MnSc2Se4 (space group Fd-3m) by r²SCAN -> enthalpy of formation -1.68 eV atom⁻¹
Rb2ScCl5 (space group P4/mmm) by r2SCAN+rVV10 -> enthalpy of formation -2.44 eV atom⁻¹
Tl3InAs2 (space group P-1), treated as non-magnetic by r2SCAN+rVV10 -> enthalpy of formation -0.10 eV atom⁻¹
LiFeI4 (space group P-42c) by r2SCAN+rVV10 -> enthalpy of formation -0.65 eV atom⁻¹
YAu8In (space group Pm) by PBE -> enthalpy of formation -0.33 eV atom⁻¹
Li7Pr2C (space group P2/m) by r²SCAN -> enthalpy of formation -0.03 eV atom⁻¹
Na2AgF4 (space group P21/c) by r²SCAN -> enthalpy of formation -2.27 eV atom⁻¹
TiCoIrPd (space group Pmmm) by r²SCAN -> enthalpy of formation -0.53 eV atom⁻¹